Calculated properties

rev-vdW-DF2//r2SCAN+rVV10 predicts that the removal of one surface atom as H2O(g) on initially bare α-quartz SiO2(0001), closed by siloxane bridges, after adsorbing 4.9 HCl per nm² (1.44 nm² cell) (remark: not checked against measurements; a rebuilt layer, which a real surface needn't reach; an upper bound) has a removal energy at the easiest site found, with any ligands taken from the surface of 0.90 eV.

rev-vdW-DF2//r2SCAN+rVV10 predicts that the removal of one surface atom as SiF(g) on Si0.5Ge0.5(100), with OH on each dimer's Si and H on its Ge, on alternate sides of the row, after replacing 3.3 OH per nm² by F (surface area of 1.23 nm² per cell) (remark: not checked against measurements; an upper bound; one random arrangement of the alloy) has a removal energy at the easiest site found, with any ligands taken from the surface of 5.03 eV.

HSE06//r2SCAN+rVV10 predicts that the removal of one surface atom as SiBr(g) on Si(100) slab with HBr uptake of 0.8 molecules per square nanometre, built from the bare p(2×2) surface with buckled dimers (surface area of 1.18 nm² per cell) (remark: not checked against measurements; an upper bound) has a removal energy at the easiest site found, with any ligands taken from the surface of 6.03 eV.

rev-vdW-DF2//r2SCAN+rVV10 predicts that the removal of one surface atom as Cu(g) on initially unpassivated copper (111) surface with nitrogen adsorbed to an areal density of 18.2 atoms/nm² (surface area of 0.66 nm² per cell) (remark: not checked against measurements; a rebuilt layer, which a real surface needn't reach; an upper bound) has a removal energy at the easiest site found, with any ligands taken from the surface of 3.35 eV.

r2SCAN+rVV10 gives the removal of one surface atom as AlCl(g) on initially unpassivated aluminum (111) surface with chlorine adsorbed to an areal density of 7.3 atoms/nm² (surface area of 0.83 nm² per cell) (remark: not checked against measurements; a rebuilt layer, which a real surface needn't reach; an upper bound) a removal energy at the easiest site found, with any ligands taken from the surface of 2.56 eV.

HSE06//r2SCAN+rVV10 gives the removal of one surface atom as GeF4(g) on originally adsorbate-free Ge(100) with buckled dimer rows in p(2×2) order, with 7.8 F nm⁻² added by adsorption (surface area of 1.28 nm² per cell) (remark: not checked against measurements; a rebuilt layer, which a real surface needn't reach; an upper bound) a removal energy at the easiest site found, with any ligands taken from the surface of 2.74 eV.

rev-vdW-DF2//r2SCAN+rVV10 predicts that the removal of one surface atom as H2O(g) on initially clean amorphous HfO$_2$ after adsorption of 15.1 HF/nm² (surface area of 1.20 nm² per cell) (remark: not checked against measurements; a rebuilt layer, which a real surface needn't reach; an upper bound; one patch of a glass that a learned potential made) has a removal energy at the easiest site found, with any ligands taken from the surface of 0.80 eV.

r2SCAN+rVV10 gives the removal of one surface atom as GaCl3(g) on reconstruction of the clean β-phase Ga$_2$O$_3$ (010) face, after HCl adsorption (10.2 molecules nm⁻²) (surface area of 1.37 nm² per cell) (remark: not checked against measurements; a rebuilt layer, which a real surface needn't reach; an upper bound) a removal energy at the easiest site found, with any ligands taken from the surface of 1.78 eV.